Computed values

Q: What does HSE give for a neutral V_Ag center in Ag2Ga2STe3 (C2) (pure-element reservoirs, 32-atom supercell) (remark: doubtful: it includes the strain energy of another functional's geometry)?
A: The E_f is 1.25 eV.

Task: estimate the r²SCAN result for a neutral V_Zr center in ZrTi5C6 (P4/mmm) (pure-element reservoirs, 48-atom supercell).
Answer: E_f 8.94 eV

Q: What does r²SCAN give for a neutral Ni vacancy in Ca3Ni4Sn4 (I-43m) (33-atom cell, from the pure elements)?
A: The E_f is 0.88 eV.

Q: What does OFR2 give for a neutral V_Pd center in Ti2PdSi2 (P4/mbm) (pure-element reservoirs, 30-atom supercell) (remark: doubtful: it includes the strain energy of another functional's geometry)?
A: The E_f is 3.02 eV.

Q: What does GGA-PBEsol give for a neutral Mg_Zn center (site 1 of 2) in Mg3Zn4O7 (C2/m) (pure-element reservoirs, 42-atom supercell)?
A: The E_f is -2.85 eV.

Q: What does r²SCAN give for a neutral Al_Rh center in RhCu2Al3 (P-3m1) (pure-element reservoirs, 36-atom supercell) (remark: doubtful)?
A: The E_f is 3.10 eV.

Task: estimate the r2SCAN+rVV10 result for a neutral V_Na center (site 1 of 2) in Na2MnSnSe4 (P-4) (pure-element reservoirs, 32-atom supercell) (remark: doubtful: it includes the strain energy of another functional's geometry).
Answer: E_f 2.90 eV

Q: What does r2SCAN+rVV10 give for a neutral Ge-on-Te antisite (site 6 of 7) in Ge2Sb4STe7 (Pm) (28-atom cell, from the pure elements) (remark: doubtful: the cells may differ in a second way, such as a distortion that only some of them made, so their differences needn't come from the stated change)?
A: The E_f is 1.32 eV.